DFT results

* SnSi4C5 (I-4m2), neutral C vacancy (site 1 of 3), 50-atom cell: HSEsol calculated maximum gap around the Fermi energy 1.255 eV, calculated highest occupied to lowest unoccupied eigenvalue gap 0.406 eV, net magnetic moment of the simulation cell (spin only) 2 μ_B, largest local spin magnetic moment μ_spin 0.071 μ_B
* ordered Mg0.5Cd0.25Zn0.25O (P3m1): DFT (LDA) calculated maximum gap around the Fermi energy 0.921 eV, calculated highest occupied to lowest unoccupied eigenvalue gap 0.921 eV
* aluminum phosphate (I-4): r2SCANh calculated maximum gap around the Fermi energy 7.324 eV, calculated highest occupied to lowest unoccupied eigenvalue gap 7.324 eV [observed: AlPO4 (phase not stated): optical gap = 8.1 eV]
* NaLiSbNbO6 (R3): DFT-PBE calculated maximum gap around the Fermi energy 2.639 eV, calculated highest occupied to lowest unoccupied eigenvalue gap 2.639 eV
* WS2, neutral W vacancy in a sheet, under +1.2% of biaxial strain in its plane, 36-atom cell: HSEsol (remark: doubtful) calculated maximum gap around the Fermi energy 0.748 eV
* ordered In0.5Al0.5P0.5As0.5 (R3m), point defect Ge_In, 1 in every 7 substituted: LAK calculated maximum gap around the Fermi energy 1.499 eV, calculated highest occupied to lowest unoccupied eigenvalue gap 0.000 eV
* zinc-blende Si0.5Ge0.5 (F-43m): DFT-HSE06 calculated maximum gap around the Fermi energy 1.123 eV, calculated highest occupied to lowest unoccupied eigenvalue gap 1.123 eV [observed: Si0.5Ge0.5 (alloy, amorphous): optical gap = 1.43 eV (film, hydrogenated a-Si,Ge:H, about 50 at.% Ge, magnetron sputtered, Tauc plot)]
* ordered In0.5GaAl0.5O3 (R3), point defect Sn_Ga (site 2 of 2), 1 in every 8 substituted: DFT-r2SCAN calculated maximum gap around the Fermi energy 2.646 eV, calculated highest occupied to lowest unoccupied eigenvalue gap 0.000 eV
* dicesium trisulfide (Cc): HSE06@PBE calculated maximum gap around the Fermi energy 2.399 eV, calculated highest occupied to lowest unoccupied eigenvalue gap 2.399 eV
* ordered Sc0.5Al0.5N (P4/mmm), point defect N_i^{0}, supercell size: 32 atoms: DFT-HSE06 (remark: doubtful) calculated maximum gap around the Fermi energy 0.586 eV
* Mg5ZnO6 (C2/m): optB88-vdW calculated maximum gap around the Fermi energy 3.761 eV, calculated highest occupied to lowest unoccupied eigenvalue gap 3.761 eV
* InGa2P3 (P3m1), point defect Zn_Ga (site 1 of 2), 1 in every 8 substituted: DFT-PBEsol calculated maximum gap around the Fermi energy 1.050 eV, calculated highest occupied to lowest unoccupied eigenvalue gap 0.000 eV
* ordered In0.25Ga0.25Al0.5N (I-4): HSE06+D3(BJ) calculated maximum gap around the Fermi energy 3.318 eV, calculated highest occupied to lowest unoccupied eigenvalue gap 3.318 eV
* Al2AsPO8 (I-4): HSE06@PBE calculated maximum gap around the Fermi energy 6.674 eV, calculated highest occupied to lowest unoccupied eigenvalue gap 6.674 eV
* LaTaO4 (Cmc21), P substituting for O (site 3 of 4), 1 in 16: PBE0@PBE (remark: doubtful) calculated maximum gap around the Fermi energy 2.212 eV
* ordered Sc0.4In0.2Al0.4N (R3m), point defect Sc_In^{0}, supercell size: 40 atoms: DFT-PBE calculated maximum gap around the Fermi energy 1.200 eV, calculated highest occupied to lowest unoccupied eigenvalue gap 1.200 eV